{"formula": "monoclinic TiMgSiO5", "sg": "Cc", "xc": "r2SCAN meta-GGA", "remark": "signs depend on the cell's orientation", "Pockels coefficient r33 [pm/V]": -82.0, "Pockels coefficient r53 [pm/V]": 38.3, "Pockels coefficient r31 [pm/V]": 33.1, "Pockels coefficient r13 [pm/V]": -27.9, "Pockels coefficient r51 [pm/V]": -17.7, "Pockels coefficient r11 [pm/V]": 11.6}
{"formula": "monoclinic Ag2Y2Te3Se", "sg": "Cm", "xc": "r2SCAN and r2SCAN+rVV10", "remark": "signs depend on the cell's orientation", "Pockels coefficient r33 [pm/V]": -3.04, "Pockels coefficient r11 [pm/V]": 2.52, "Pockels coefficient r51 [pm/V]": -1.14, "Pockels coefficient r53 [pm/V]": -0.88, "Pockels coefficient r31 [pm/V]": -0.84, "Pockels coefficient r23 [pm/V]": -0.78}